GGA-PBE predicts that an antimony-for-tin substitution (4-fold site) in SnCSi (P3m1, no. 156) (1/8 substitution) has an energy of substitution of 1.31 eV.
GGA-PBEsol predicts that a neutral Na vacancy (site 7 of 7) in Na7Al3O8 (P-1) (36-atom cell, from the pure elements) has an E_form of 3.39 eV.
GGA-PBEsol gives the (100) facet of CoIrGeSi (P2_1, no. 4) (18.4 Å thick film) a work function of 4.65 eV.
r²SCAN gives the (010) facet of ordered Zr0.5Ti0.5Si2 (Amm2, no. 38) (7.2 Å thick film) a work function of 4.44 eV.
HSE06 predicts that a nanosheet of Cr2SOBr2 has a largest atomic spin magnetic moment of 3.052 Bohr magnetons.
GGA-PBEsol gives the (10-10) facet of NbScC2 (R-3m, no. 166) (3.7 Å thick film) a nearest-neighbor distance averaged over all atoms of 2.109 Å, a film thickness measured between the outermost atomic centers of 2.463 Å and a smallest interatomic separation of 2.044 Å.
GGA-PBEsol predicts that Al5PtCuNi2Ir (Cm, no. 8) has a volume per atom of 13.9 Å^3/atom.
LDA gives VNb2HfO8 (P2/m, no. 10) an average DOS within approximately ±0.4 eV of the Fermi level of 0.399 states/eV per atom, a DOS spin polarization near E_F of 53.57 % and a largest atomic spin magnetic moment of 1.831 Bohr magnetons.
r²SCAN predicts that a neutral tantalum vacancy (site 1 of 2) in 6R-tantalum(IV) sulfide (S-rich limit, 24-atom supercell) (remark: doubtful: it includes the strain energy of another functional's geometry) has an E_form of 1.22 eV.
GGA-PBE predicts that ordered Ge0.5Si2.5N4 (Pm, no. 6) has a lattice parameter along the a axis of 7.718 Å, a lattice constant b of 2.955 Å, a unit-cell edge length c of 7.741 Å, a density of 3.523 g/cm^3, a nearest-neighbor distance averaged over all atoms of 1.750 Å and an angle between the a and c axes of the conventional cell of 119.8 °.
GGA-PBEsol gives S substituting for Te (3-fold site) in SnGe2SeTe2 (P3m1) (1 in 8) (remark: doubtful: it includes the strain energy of another functional's geometry) an energy of substitution of -0.30 eV.
LDA gives the (11-20) facet of Zn3S2Se (P3m1, no. 156) (5.8 Å thick film) an ionization potential of 6.09 eV.
LAK gives ordered AlAs0.5P0.5 (P-4m2, no. 115) a volume per atom of 22.1 Å^3/atom.
B3LYP gives the (001) facet of titania (Pnma, no. 62) (18.1 Å thick film) an electron affinity of 3.48 eV. In the lab, TiO2 (phase not stated) shows an electron affinity of 4.2 eV (approximate, solar cell photoanode).
GGA-PBE predicts that Cu3Pt (Pm-3m) has an average DOS within approximately ±0.4 eV of the Fermi level of 0.412 states/eV per atom, an orientationally averaged unscreened plasma frequency of 6.490 eV, a mean ρ_0 × λ over crystal directions of 9.110 10⁻¹⁶ Ω m² and a mixing enthalpy (reference states: Pt and Cu, both in space group Fm-3m) of -135.7 meV/atom.
LDA gives neutral antisite scandium on the ruthenium sublattice in RuScP (P-62m, no. 189) (27-atom supercell, elemental reference states) (remark: doubtful: it includes the strain energy of another functional's geometry) an E_form of 0.39 eV.